amorphous InGaZnO4, In atom (with a share of the trapped electrons; neighbours O at 2.10, 2.14 and 2.15 Å; nearest metal In at 2.87 Å; 3.4 Å from the defect) at interstitial H (charge -1; as a hydroxyl; nearest metals Ga at 2.4 Å, Ga at 2.4 Å, Zn at 2.6 Å, Zn at 3.1 Å and Zn at 3.1 Å) by r²SCAN (remark: not checked against measurements; a learned potential made the glass; metals trap two of the electrons, and in HSE06 such forms are almost never as stable as charge +1; includes a lasting rearrangement of the glass; without the cell's charged background, about 0.2 eV higher per unit of positive charge; with the core hole its sign may differ) → initial-state chemical shift of the In 1s binding energy from its mean in the defect-free film 0.18 eV, defect-induced initial-state shift in the In 1s binding energy of the same atom 0.08 eV